First-principles data

Task: estimate the r2SCAN+rVV10 result for CF3 adsorbate on Si(111) with a complete Si–H termination layer (molecular adsorption, coverage 0.87 nm⁻²) (remark: at best metastable, as a reacted form is lower in r2SCAN+rVV10; a bond of the surface opens).
Answer: net QTAIM charge of the adsorbate -0.76 e, vacuum level shift ΔE_vac due to adsorption 0.59 eV and adsorbate spin magnetic moment from Hirshfeld partitioning (absolute value) 0.02 μB

Task: estimate the LAK on r2SCAN geometries result for a Zn atom (neighbours O at 2.00, 2.02, 2.04 and 2.17 Å; H at 1.67 Å; nearest metal Ga at 2.89 Å; 1.67 Å from the defect) at interstitial H (charge -1; as H on metal; nearest metals Zn at 1.7 Å, In at 1.8 Å, Ga at 2.8 Å, Ga at 2.9 Å and Ga at 3.4 Å) in amorphous multicomponent oxide with In, Ga and Zn cations in a mole ratio of 1:4:1 (remark: such values missed their lab check; a learned potential made the glass; usually not the lowest form at this charge; the sign means little, as η is near 1).
Answer: ⁶⁷Zn quadrupolar coupling constant C_Q 15.6 MHz and EFG asymmetry parameter η 0.98

Task: estimate the r2SCAN result for Ta self-diffusion along the Σ5 (210)[001] symmetric tilt grain boundary in bcc Ta (remark: this method missed its lab check).
Answer: Q along [001] (formation + migration) 2.39 eV, Q along [1-20] (formation + migration) 2.02 eV and activation energy in the easiest direction minus the bulk value -1.87 eV

Task: estimate the r2SCAN ΔSCF on r2SCAN+rVV10 geometries result for a Mo atom (bonded to 2 O and 2 Cl, and to O of the surface) of intact adsorbed MoO2Cl2 on hydroxyl-covered MgO(111) bearing 13.1 bridge-bonded OH per nm² (surface concentration Γ = 1.09 nm⁻²) (remark: not checked against measurements; a bond of the surface opens; less sure, as electrons probably drifted into a level that the hole pulls down; less sure for a transition metal in a compound).
Answer: Mo 3d5/2 binding energy shift with respect to Mo bound to 2 O and 2 Cl atoms in gaseous MoO2Cl2 -4.42 eV and relaxation part of the Mo 3d5/2 XPS chemical shift relative to molybdenum bonded to 2 oxygen and 2 chlorine atoms in gas-phase MoO2Cl2 -1.99 eV

Q: What does HSE06-D3(BJ)//r2SCAN+rVV10 give for the reaction O-H* + AlCl3 → O-AlCl2* + HCl (first ligand exchange) on chlorinated α-Al2O3 (0001) surface with 5.1 terminal Cl and 5.1 bridging OH per nm² (lateral cell size 1.37 nm²) (remark: r2SCAN+rVV10 missed its lab check on barriers; a higher saddle may lie on the way)?
A: The ΔE‡ relative to the adsorbed reactants is 1.64 eV, the ΔETS (vs. separated reactants) is 0.79 eV, the transition-state energy relative to the adsorbed products is 1.31 eV and the overall barrier for reaction and desorption, taken as the largest uphill energy difference from any earlier to any later state is 1.64 eV.

Task: estimate the optB88-vdW//rev-vdW-DF2 result for CH2CH2I on acac-precovered Rh(111) (1.9 acac/nm²) (1.57 nm² cell, acac: acetylacetonate) (remark: the same calculation in rev-vdW-DF2 missed its lab check on clean surfaces; an adsorbed state may be short-lived).
Answer: formation energy E_f with respect to gaseous CH4, HI and H2 0.77 eV

Task: estimate the r2SCAN+rVV10 result for the ligand transfer F* + Al(NMe2)3 → NMe2* + AlF(NMe2)2, which hands NMe2 to the added Al atom (originally bonded to 5 F) on α-AlF3(01-12) with one extra AlF3 formula unit (A = 1.92 nm² per surface cell).
Answer: zero-point energy contribution to the adsorption energy prior to reaction 0 eV

Task: estimate the ωB97M-V/SMD//B3LYP-D4 result for the second intermediate in the aqueous cleavage of the Si-N bond of Si(OH)3-NHSiH3 (a cluster model of silicon nitride) by F⁻ (4 further explicit waters, etchant at 1 mol/L, associative path; at this point: adduct).
Answer: Si-N Wiberg bond order (bond to the leaving group) 0.40, central Si atomic charge (IAO) 1.89 e, leaving N atom charge (IAO) -0.94 e and Wiberg bond order (WBO) of the new silicon–fluorine bond 0.50

Task: estimate the PBEsol on HSE06 geometries result for the Li_{Ga}–O_{N} center in α-gallium nitride (charge 0, spin 1/2, about Cs symmetry, nucleus: Ga with 4 N at 1.92 to 1.96 Å, 1.94 Å from the atom with the most spin, mean of 2 alike) (remark: the isotropic part lacks core polarization).
Answer: Fermi contact term for ⁶⁹Ga -66.2 MHz and ⁶⁹Ga anisotropic hyperfine parameter b (A∥ = a + 2b) 1.90 MHz

Task: estimate the PBEsol result for zinc-blende-phase ZnO alloyed with Se on 2.08% of the anion sublattice (relaxed lattice, Zn48O47Se simulation cell) (remark: not checked against measurements).
Answer: a lattice parameter 4.568 Å

Task: estimate the HSE06 result for the P_{Se}–Vac_{Se} center in 2H-tungsten diselenide (P63/mmc, hexagonal) (2H polytype, at the measured lattice, charge -1, C1 symmetry, local vibrational mode: the 3rd highest of 3) (remark: may lie within the host's longitudinal optical band).
Answer: harmonic vibrational frequency 325 cm-1

Task: estimate the r2SCAN+rVV10 result for the etch step *WBr4 + *Br → WBr5(g) (the W is an adatom, and takes Br from the terrace) on W(110) with 0.9×10¹⁴ Br/cm² on its terrace (A = 1.13 nm² per surface cell) (remark: not checked against measurements; its electronic state is in doubt; the open-shell product is less sure).
Answer: E_des (from the most stable adsorbed form found) 6.70 eV

Q: What does harmonic transition-state theory on r2SCAN+rVV10//rev-vdW-DF2 give for MoO2I2(ads) → MoO2I(ads) + I(ads) on Mo(321) at a Si precoverage of 5.4 nm⁻² (lateral cell area: 1.11 nm²) (remark: the same calculation in rev-vdW-DF2 missed its lab check on clean surfaces' barriers; it may split as it lands; may be too fast, as any rise to the separated fragments isn't counted)?
A: The log10 of the rate constant of the forward reaction in s⁻¹ at 200 °C is 9.1, the log10 of the rate constant of the forward reaction in s⁻¹ at 300 °C is 9.7 and the log10 of the rate constant of the forward reaction in s⁻¹ at 400 °C is 10.1.

Task: estimate the r2SCAN result for an In atom (bonded to 6 O; to 5 O without the defect; 2.60 Å from the defect) at interstitial H (charge -1; as a hydroxyl; nearest metals Zn at 2.5 Å, In at 2.6 Å, In at 2.6 Å, Zn at 2.7 Å and In at 2.9 Å) in amorphous In-Zn oxide (In:Zn = 2:1) (remark: such values missed their lab check, which had only other elements; a learned potential made the glass; it may ionize in a larger cell; metals trap two of the electrons, and in HSE06 such forms are almost never as stable as charge +1; includes a lasting rearrangement of the glass).
Answer: ¹¹⁵In nuclear quadrupole coupling constant (C_Q) -51 MHz and EFG asymmetry parameter η 0.64

Q: What does rev-vdW-DF2 give for an ordered monolayer of the carboxylic acid C19H38O2 (R-COOH → RCOO* + ½ H2, R = octadecyl) on adsorbate-free Re(0001) surface (molecules packed at 3.81 per nm², 1 to a cell)?
A: The tail gauche bond count is 0 per cell, the ⟨N_bonds⟩ (molecule–surface) is 2 per molecule and the average adsorbate–substrate bond length d(O–Re) is 2.14 Å.

Q: What does r2SCAN on HSE06 geometries give for beryllium replacing silicon adjacent to vanadium replacing silicon in 4H-silicon carbide (polytype: 4H, defect charge: -2, total spin: 1/2, sites: hexagonal Si and quasi-cubic Si, approx. defect point group: Cs)?
A: The total spin population on the Be atoms is -0.01 electrons, the total spin population on the C atoms is -0.07 electrons, the total spin population on the Si atoms is 0.07 electrons and the total spin population on the V atoms is 1.01 electrons.

Task: estimate the HISS result for the Cl-for-O substitution in amorphous Ga-Zn oxide with 1 Ga to every 1 Zn (in place of an O atom that had two Ga neighbors at 1.83 and 1.84 Å and one Zn neighbor at 1.98 Å) (remark: a learned potential made the glass; not checked against measurements; one site in one model; includes a lasting rearrangement of the glass).
Answer: Fermi level, counted upwards from the conduction band minimum, at which the ion takes two electrons and parts into a neutral O vacancy and a distant ion (charge +1) -0.35 eV

Q: What does RPBE//r2SCAN+rVV10 give for the ligand transfer F* + BCl3 → Cl* + BFCl2, which hands Cl to the added Zn atom (originally bonded to 5 F) on ZnF2(110) with one added ZnF2 unit (A = 1.65 nm² per surface cell) (remark: not checked against measurements; the product has a lower form)?
A: The energy of the separated products relative to the separated reactants is -1.13 eV and the energy to desorb the gaseous product is -0.26 eV.

Q: What does harmonic transition-state theory on RPBE//rev-vdW-DF2 give for the reaction cyclo[CH(SiI2)CHCHCHCH]* → cyclo[CH(SiI)CHCHCHCH]* + I* on Si/Ti-terminated Ti5Si3(0001) (remark: the surface itself rearranges; the program warned about an electronic state)?
A: The log10 of the rate constant of the forward reaction in s⁻¹ at 200 °C is 6.9, the log10 of the rate constant of the forward reaction in s⁻¹ at 300 °C is 7.9 and the log10 of the rate constant of the forward reaction in s⁻¹ at 400 °C is 8.7.

Q: What does PW6B95-D3(BJ)//ωB97X-D3(BJ) give for the vapor-phase addition of BCl3 to the tantalum complex Ta((CH3)3CN)(N(CH3)2)3 to form Ta(BCl2NC(CH3)3)(N(CH3)2)3Cl (remark: not checked against measurements; a species has a lower, rearranged form)?
A: The molar reaction enthalpy ΔrH at T = 298 K is -183.3 kJ/mol.

Q: What does r2SCAN give for an O atom (bonded to 2 In and 1 Zn; to 3 In and 1 Zn without the defect; 3.30 Å from the defect) at an O vacancy (charge +2; the missing O was bonded to 2 In and 1 Zn; nearest metals Zn at 1.7 Å, In at 2.5 Å, In at 2.6 Å, In at 3.4 Å and In at 3.5 Å) in amorphous In-Ga-Zn oxide (In:Ga:Zn = 10:1:1) (remark: not checked against measurements; a learned potential made the glass; without the cell's charged background, about 0.2 eV higher per unit of positive charge; with the core hole its sign may differ)?
A: The initial-state contribution to the O 1s binding energy shift from the average over O atoms in the defect-free film is -0.17 eV and the O 1s binding energy shift in the initial-state approximation, relative to the same atom without the defect is -0.62 eV.

Task: estimate the BEEF-vdW on rescaled rev-vdW-DF2 geometries result for subsurface interstitial Si under the Al-terminated Al3Ti(110) surface (1.4 Si atoms/nm², most stable site 2.15 to 5 Å deep) (remark: the same calculation in rev-vdW-DF2 missed its lab check on pure metals; metastable, as a structure with a displaced host atom lies over 1 eV lower; reference state: metastable, as a structure with a displaced host atom lies lower).
Answer: energy with respect to surface-adsorbed Si 1.44 eV

Task: estimate the r2SCAN result for an In atom (bonded to 5 O; to 6 O without the defect; 2.26 Å from the defect) at an O vacancy (charge 0; the missing O was bonded to 3 In and 1 Ga; nearest metals In at 1.9 Å, In at 2.1 Å, In at 2.3 Å, Ga at 2.9 Å and Zn at 3.3 Å) in amorphous In-Ga-Zn oxide (In:Ga:Zn = 3:1:2) (remark: such values missed their lab check, which had only other elements; a learned potential made the glass).
Answer: ¹¹⁵In nuclear quadrupole coupling constant (C_Q) -171 MHz and EFG asymmetry parameter η 0.64

Q: What does BEEF-vdW on rev-vdW-DF2 geometries give for an ordered monolayer of the thiol C6H6S (R-SH → RS* + H*, R = phenyl, H* on a surface anion) on clean RuO2(110) (molecules packed at 3.4 per nm², 2 to a cell) (remark: not checked against measurements; r2SCAN+rVV10's magnetism here may be an artefact; without spin, though the layer may be magnetic)?
A: The energy of reaction per attached molecule starting from the unfunctionalised substrate and the gas (negative if downhill) is -1.72 eV.

Q: What does rev-vdW-DF2 give for an ordered monolayer of the thiol C12H10S (R-SH → RS* + ½ H2, R = biphenyl-4-yl) on bare Al(111) (remark: not checked against measurements; a thicker slab binds a little more weakly; a small difference, which magnifies errors)?
A: The ΔE per added molecule (3.63 → 4.15 molecules/nm², ΔE < 0 favorable) is -1.2 eV and the ΔE per added molecule (4.15 → 4.84 molecules/nm², ΔE < 0 favorable) is -0.9 eV.

Task: estimate the transition-state theory with Eckart tunneling on ωB97M-V//ωB97X-D3(BJ) result for the homogeneous gas-phase protolytic reaction between W(CH3)6 and N2H4 producing W(NH2NH)(CH3)5 and CH4 (remark: this method missed its lab check on rates).
Answer: log10 of the ratio of reaction rate to collision rate at 100 °C in the high-pressure limit -14.7, log10 of the ratio of reaction rate to collision rate at 200 °C in the high-pressure limit -13.2, log10 of the ratio of reaction rate to collision rate at 300 °C in the high-pressure limit -12.1 and log10 of the ratio of reaction rate to collision rate at 400 °C in the high-pressure limit -11.3

Task: estimate the HSE06 result for Al on Hf's site next to Ti on Hf's site in monoclinic HfO2 (P21/c) (charge 0, spin 1/2, about C1 symmetry, nucleus: Al with 6 O at 1.85 to 2.10 Å, part of the defect, 2.1 Å from the atom with the most spin) (remark: a lower, rearranged state exists; the isotropic part lacks core polarization).
Answer: isotropic hyperfine parameter a for ²⁷Al -15.0 MHz and ²⁷Al anisotropic hyperfine constant b (A∥ = a + 2b) 0.86 MHz

Q: What does r2SCAN molecular dynamics give for one impact of a neutral 35 eV Ar atom on bare TiN(100) surface (along the normal, targeting a point 0.1 Å from the highest Ti, on a line 0.10 Å from Ti 0.2 Å under the top and 0.10 Å from N 2.2 Å under the top, slab at 0 K, depths under the host's highest atom (negative = above)) (remark: one trajectory, not a mean)?
A: The projectile's kinetic energy 1 fs into the simulation is 35.03 eV, the projectile's kinetic energy 6 fs into the simulation is 35.01 eV, the projectile's kinetic energy 11 fs into the simulation is 34.98 eV, the projectile's kinetic energy 16 fs into the simulation is 34.26 eV, the projectile's kinetic energy 21.2 fs into the simulation is 25.78 eV and the projectile's kinetic energy 25.1 fs into the simulation is 7.48 eV.

Q: What does rev-vdW-DF2//r2SCAN+rVV10 give for the etch step (*Ge)(*GeH)2GeBr + HF(g) → (*Ge)(*GeH)GeBrF + *GeH2 (HF breaking the Ge-Ge chain bond) on H-covered Ge(110) with one adatom bound to each topmost Ge (1.36 nm² slab model) (remark: r2SCAN+rVV10 missed its lab check on barriers)?
A: The reaction barrier measured from the adsorbed initial state is 2.28 eV, the ΔETS vs. isolated reactants is 2.02 eV and the Ea (reverse) is 0.97 eV.

Task: estimate the r2SCAN+rVV10 result for the reaction Si-CH3 + HBr → Si-Br + CH4 of one molecule with one Si-CH3 bond in amorphous carbon-doped silicon oxide (SiCOH) with a methyl/Si molar ratio of one third (represented by Si30C10O55H30) (one bond selected for low ETS, r = 1.84 Å, θ(Si–C–X) = 111°/111°/111°, nearest neighbors of attacked Si: 3 O and 1 C, of leaving C: 3 H and 1 Si) (remark: the glass is a bond-switching model).
Answer: zero-point shift in the energy of the molecular precursor state at the bond (free gas and empty glass as reference) 0.05 eV, change in zero-point energy from the isolated gas molecule and empty glass to the transition state 0.08 eV and ΔZPE of reaction (free gas + empty glass → reacted glass + gas-phase by-product) 0.08 eV

Q: What does ωB97M-V/SMD//B3LYP-D4 give for the aqueous-phase reaction of Si(OH)3-OH with F⁻ that breaks the Si–O bond (plus 4 explicit H2O, etchant conc. 1 M, proceeding associatively) (remark: this method missed its lab check; the change with temperature is unreliable)?
A: The Gibbs energy of activation at 80 °C taken as the largest increase from the reactants or any preceding minimum is 82.6 kJ/mol and the log10 k (Eyring, per bond, k in s⁻¹, 80 °C, 1 M etchant) is 0.6.

Task: estimate the r2SCAN molecular dynamics result for one impact of a neutral 25 eV Ar atom on bare anatase TiO2(101) (normal impact, aimed 0.1 Å from the top Ti atom, perpendicular distances of the path 1.58 Å to O level with the top and 0.10 Å to Ti 0.9 Å below the top, slab temperature 0 K) (remark: one trajectory, not a mean).
Answer: Ar projectile depth at deepest penetration (from the topmost host atom, positive downward) -0.47 Å, r_min(projectile–O) over the trajectory 1.96 Å, r_min(projectile–Ti) over the trajectory 1.55 Å, peak recoil kinetic energy of any single O atom in the slab 2.11 eV and peak recoil kinetic energy of any single Ti atom in the slab 13.13 eV